Computed values

Pb4GeTe5 in No. 79; GLLB-SC (remark: doubtful); orientationally averaged effective hole mass (harmonic average): 0.224 m0
Bi2AlS4I in No. 12, +2% biaxial strain in the (001) plane; HSE06 hybrid DFT; theoretical band gap: 2.22 eV
C10H12P2O4 in No. 2; rVV10; me*: 1.63 m0
HfTiGe in No. 189, +2% uniaxial strain along [11-20]; PET-MAD-S 1.6 (machine-learned potential); total energy per atom referenced to zero strain: 3.527 meV atom⁻¹; uniaxial stress σ (positive in tension): 3.135 GPa
SnTaVS6 in No. 149; rev-vdW-DF2; mean atomic volume: 20.4 A^3/atom
TiPdGe in P-62m, -1% uniaxial strain along [1-100]; MS-B86bl; density of states within about 0.2 eV of the Fermi energy: 0.507 states/eV per atom
In2Ga3As2Bi3 in No. 44, +1.5% biaxial strain in the (001) plane, other dimensions held; r2SCAN meta-GGA; theoretical band gap: 0.00 eV
YI3 (yttrium triiodide) in No. 176; HSE06 hybrid DFT (remark: doubtful: it relaxed to a cell whose proportions differ from the given one's by over 8%); theoretical band gap: 3.26 eV
Cd3Hg3S2Se4 in No. 156; N12; theoretical band gap: 0.00 eV
CS2 in Pa-3; HSE06+D3; theoretical lowest direct bandgap: 4.496 eV
Ti2PtAl3 in No. 194, +2% biaxial strain in the (0001) plane; MACE-MPA-0 (machine-learned potential); total energy per atom referenced to zero strain: 7.384 meV atom⁻¹; mean in-plane stress (negative in compression): 3.672 GPa
LaNiAl in No. 187; DFT (PBEsol); mean atomic volume: 21.2 A^3/atom
HfNbMn2 in No. 123; r2SCAN meta-GGA; net spin moment: 0.73 μB per atom
Sb5Te2 in No. 139; r2SCAN+D3(BJ); enthalpy of formation: 0.22 eV/atom
Sc2Au4Cd3 in No. 164; HSEsol; theoretical band gap: 0.00 eV
Ba4MgZn3Ge4 in Imm2; SevenNet-0 (machine-learned potential); enthalpy of formation: -0.53 eV/atom